Simulation summary

DFT-r2SCAN gives B on N's site next to N on B's site in h-BN [P63/mmc] (at the measured lattice, charge 0) (remark: such values missed their lab check, which had only other elements) an initial-state B 1s core-level binding energy shift relative to the pristine crystal for an atom 3.3 Å from the defect center of -0.50 eV, an initial-state B 1s core-level binding energy shift relative to the pristine crystal for an atom 3.4 Å from the defect center of -0.01 eV and an initial-state B 1s core-level binding energy shift relative to the pristine crystal for an atom 3.5 Å from the defect center of 0.33 eV.